Calculated properties

According to PBE+D3(BJ), a 2D slab of gallium telluride (No. 160) (1-layer) has a CBM depth below vacuum of 3.79 eV.
According to PBEsol, α-quartz germanium dioxide(0001) surface (7.6 Å slab) has a CBM depth below vacuum of 5.46 eV.
At the PBEsol level, Ge5SSe2Te2(0 1 0) surface (No. 8) (8.0 Å slab) shows a CBM depth below vacuum of 4.14 eV.
At the r2SCAN level, α-cristobalite-like carbon dioxide(1 0 0) surface (No. 92) (10.2 Å slab) shows a CBM depth below vacuum of 3.91 eV.
At the r²SCAN+D3(BJ) level, Sn2GeSi(11-20) surface (No. 160) (H-terminated 4.3 Å slab) shows a CBM depth below vacuum of 3.05 eV.
Experiment gives Sb2Se3 (Pnma) an electron affinity of 4.15 eV. At the HSE06 level, a sheet of rhombohedral Sb2Se3 (R-3m) (2 layers) (remark: doubtful: the step to a band edge, which was taken from another method's bands, may not hold here) shows a CBM depth below vacuum of 4.83 eV.
According to optB88-vdW, a 2D slab of Hf3ZrN4Cl4 (No. 8) (2 layers thick) has a CBM depth below vacuum of 4.77 eV.
At the HSE06 level, Ga2NAs(11-20) surface (No. 156) (9.0 Å slab) shows a CBM depth below vacuum of 4.03 eV.
At the r²SCAN+D3(BJ) level, a 2D slab of GeSSe (No. 156) (3 layers thick) (remark: doubtful) shows a CBM depth below vacuum of 5.66 eV.
At the PBEsol level, a 2D slab of Pb3SnI8 shows a CBM depth below vacuum of 3.87 eV.
According to PBE+D3(BJ), a 2D slab of Sb2Se2Te (No. 160) (1-layer) (remark: doubtful) has a CBM depth below vacuum of 4.16 eV.
In the lab, PbTe (cubic, Fm-3m) shows an electron affinity of 4.6 eV (298 K). According to optB88-vdW, B1 lead telluride(0 0 1) surface (9.7 Å slab) has a CBM depth below vacuum of 3.99 eV.
According to HSE06@PBE, GeSi5(11-20) surface (No. 156) (H-terminated 3.9 Å slab) has a CBM depth below vacuum of 2.64 eV.
According to LDA, a 2D slab of Ge2SSe (No. 11) (2 layers thick) has a CBM depth below vacuum of 3.74 eV.
According to HSE06@PBE, silicon(0 0 1) surface (H-terminated 5.5 Å slab) has a CBM depth below vacuum of 3.07 eV.
Measurements on the (110) surface of GaAs (F-43m) find an electron affinity of 4.07 eV (single crystal, (110) face, photoelectric threshold minus gap). At the PBE level, the (110) surface of zinc-blende GaAs (F-43m) (8.1 Å film) shows a CBM depth below vacuum of 3.88 eV.
At the HSE06@PBE level, a (11-20) film of AlBN2 (about 9 Å thick ({110} on the underlying cubic axes), with P for the outermost N) shows a CBM depth below vacuum of 3.27 eV.
At the LAK level, a 2D slab of HfZrS2Se2 (No. 8) (1-layer) shows a CBM depth below vacuum of 5.06 eV.
According to PBEsol, the (001) surface of SnGeSi (C2/m) (16.0 Å film, hydrogen-capped) has a CBM depth below vacuum of 3.99 eV.
At the HSE06@PBE level, a sheet of Bi2OS2 (P4/nmm) (2 layers) shows a CBM depth below vacuum of 4.34 eV.
According to LDA, a sheet of PbBrI (R3m) (1 layer) (remark: doubtful) has a CBM depth below vacuum of 4.03 eV.
At the PBE+D3(BJ) level, a 2D slab of SnGeBi4Te8 (No. 8) (1-layer) (remark: doubtful) shows a CBM depth below vacuum of 4.83 eV.
According to PBEsol, Ge2STe(0 1 0) surface (No. 8) (8.0 Å slab) has a CBM depth below vacuum of 4.12 eV.
According to HSE06@PBE, GeZrO4(0 1 0) surface (No. 65) (10.0 Å slab) has a CBM depth below vacuum of 5.58 eV.
According to PBEsol, the (11-20) surface of ferroelectric LiTaO3 (R3c) (7.7 Å film) has a CBM depth below vacuum of 3.94 eV.
At the PBE level, In2AlAs3(1 0 0) surface (No. 119) (8.5 Å slab) shows a CBM depth below vacuum of 3.99 eV.
At the revPBE level, a (111) thin film of silver oxide (≈8-Å-thick layer) shows a CBM depth below vacuum of 4.55 eV.
According to PBEsol, S-site N in a sheet of MoSSe (in-plane biaxial strain ε = +1%, substitution fraction 1/12) (remark: doubtful) has a CBM depth below vacuum of 4.84 eV.
At the PBEsol level, lithium indium oxide(11-20) surface (No. 166) (6.4 Å slab) shows a CBM depth below vacuum of 4.05 eV.
According to LDA, HgZnSe2(11-20) surface (No. 160) (4.1 Å slab) has a CBM depth below vacuum of 3.90 eV.
According to HSE06, Cu2InScO4(11-20) surface (No. 164) (4.9 Å slab) has a CBM depth below vacuum of 3.25 eV.
According to PBE+D3(BJ), a 2D slab of Bi2Sb2As3Br3 (No. 8) (1-layer) (remark: doubtful) has a CBM depth below vacuum of 5.19 eV.